Calculated properties

Pca2₁ Hf₀.₅Zr₀.₅O₂ with 6.25% Gd on cation sites, compensated by vacancies on 1.56% of O sites, (001) film at +3% biaxial strain, one quasi-random Hf15Zr15Gd2O63 cell, single domain, axis 1 the long one and 3 along the polarization as counted from fluorite | r²SCAN+rVV10 (remark: not checked against measurements) | piezoelectric coefficient e33 -2.49 C m⁻² | piezoelectric coefficient e31 -3.90 C m⁻² | piezoelectric coefficient e32 -2.39 C m⁻² | piezoelectric coefficient e15 -0.74 C m⁻² | piezoelectric coefficient e24 0.28 C m⁻²
wurtzite AlN alloyed with Gd at 25% of the cation sites, stress-free, one quasi-random Al36Gd12N48 cell, single domain | HSE06 hybrid DFT (remark: not checked against measurements) | piezoelectric coefficient e33 1.71 C m⁻² | piezoelectric coefficient e31 -0.72 C m⁻² | piezoelectric coefficient e15 -0.43 C m⁻² | effective piezoelectric stress coefficient e31,f of a clamped film -1.45 C m⁻²
wurtzite Al₀.₆₇Sc₀.₃₃N alloyed with Lu at 8.33% of the cation sites, stress-free, one quasi-random Al28Sc16Lu4N48 cell, single domain | DFT-LDA (remark: not checked against measurements) | piezoelectric coefficient e33 3.04 C m⁻² | piezoelectric coefficient e31 -0.83 C m⁻² | piezoelectric coefficient e15 -0.24 C m⁻² | effective piezoelectric stress coefficient e31,f of a clamped film -3.43 C m⁻²
wurtzite AlN with Mg on 8.33% of the cation sites and Si on 8.33% of the cation sites, (0001) film at 0% biaxial strain, one quasi-random Al40Mg4Si4N48 cell, single domain | DFT-LDA (remark: not checked against measurements) | piezoelectric coefficient e33 1.64 C m⁻² | piezoelectric coefficient e31 -0.65 C m⁻² | piezoelectric coefficient e15 -0.37 C m⁻² | effective piezoelectric stress coefficient e31,f of a clamped film -1.18 C m⁻²
Pca2₁ ZrO₂ with 3.12% Ni on cation sites, compensated by vacancies on 1.56% of O sites, stress-free, one quasi-random Zr31NiO63 cell, single domain, axis 1 the long one and 3 along the polarization as counted from fluorite | r2SCAN meta-GGA (remark: not checked against measurements) | piezoelectric coefficient e33 -1.30 C m⁻² | piezoelectric coefficient e31 -1.72 C m⁻² | piezoelectric coefficient e32 -1.75 C m⁻² | piezoelectric coefficient e15 -0.27 C m⁻² | piezoelectric coefficient e24 0.70 C m⁻²
wurtzite BeO alloyed with Mg at 4.17% of the cation sites, stress-free, one quasi-random Be46Mg2O48 cell, single domain | r2SCAN meta-GGA (remark: not checked against measurements) | piezoelectric coefficient e33 0.42 C m⁻² | piezoelectric coefficient e31 -0.22 C m⁻² | piezoelectric coefficient e15 -0.07 C m⁻² | effective piezoelectric stress coefficient e31,f of a clamped film -0.31 C m⁻²
Pca2₁ ZrO₂ with 6.25% Sc on cation sites, compensated by vacancies on 1.56% of O sites, (111) film at -3% biaxial strain, one quasi-random Zr30Sc2O63 cell, single domain, axis 1 the long one and 3 along the polarization as counted from fluorite | DFT (PBEsol) (remark: not checked against measurements) | piezoelectric coefficient e33 -2.33 C m⁻² | piezoelectric coefficient e31 -0.53 C m⁻² | piezoelectric coefficient e32 -2.07 C m⁻² | piezoelectric coefficient e15 -0.05 C m⁻² | piezoelectric coefficient e24 0.85 C m⁻²
wurtzite AlN with Si on 2.08% of the cation sites and C on 2.08% of the anion sites, stress-free, one quasi-random Al47SiCN47 cell, single domain | DFT (PBEsol) (remark: not checked against measurements) | piezoelectric coefficient e33 1.59 C m⁻² | piezoelectric coefficient e31 -0.64 C m⁻² | piezoelectric coefficient e15 -0.34 C m⁻² | effective piezoelectric stress coefficient e31,f of a clamped film -1.11 C m⁻²
Y-substituted wurtzite Zn₀.₆₇Mg₀.₃₃O (cation-site fraction 4.17%) with compensating cation vacancies (cation-site fraction 2.08%), stress-free, one quasi-random Zn29Mg16Y2O48 cell, single domain | r2SCAN meta-GGA (remark: not checked against measurements) | piezoelectric coefficient e33 1.61 C m⁻² | piezoelectric coefficient e31 -0.54 C m⁻² | piezoelectric coefficient e15 -0.39 C m⁻² | effective piezoelectric stress coefficient e31,f of a clamped film -1.50 C m⁻²
polar orthorhombic (Pca21) ZrO2 with Y on 6.25% of the cation sites, Ge on 3.12% of the cation sites and compensating vacancies on 1.56% of the O sites, stress-free, one quasi-random Zr29Y2GeO63 cell, single domain, axis 1 the long one and 3 along the polarization as counted from fluorite | DFT-LDA (remark: not checked against measurements; functionals disagree widely) | piezoelectric coefficient e33 -1.63 C m⁻²
Hf₀.₅Zr₀.₅O₂ (polar orthorhombic, Pca2_1) co-doped with La on 3.12% and Sc on 3.12% of cation sites, with charge-compensating vacancies on 1.56% of the O sublattice, stress-free, one quasi-random Hf15Zr15LaScO63 cell, single domain, axis 1 the long one and 3 along the polarization as counted from fluorite | DFT (PBEsol) (remark: not checked against measurements) | piezoelectric coefficient e33 -1.43 C m⁻² | piezoelectric coefficient e31 -1.38 C m⁻² | piezoelectric coefficient e32 -1.67 C m⁻² | piezoelectric coefficient e15 -0.22 C m⁻² | piezoelectric coefficient e24 0.65 C m⁻²
Pca2₁ Hf₀.₅Zr₀.₅O₂ with 3.12% Ca on cation sites, compensated by vacancies on 1.56% of O sites, (111) film at +2% biaxial strain, one quasi-random Zr16Hf15CaO63 cell, single domain, axis 1 the long one and 3 along the polarization as counted from fluorite | r2SCAN meta-GGA (remark: not checked against measurements) | piezoelectric coefficient e33 -1.18 C m⁻² | piezoelectric coefficient e31 -2.39 C m⁻² | piezoelectric coefficient e32 -1.81 C m⁻² | piezoelectric coefficient e15 -0.41 C m⁻² | piezoelectric coefficient e24 0.67 C m⁻²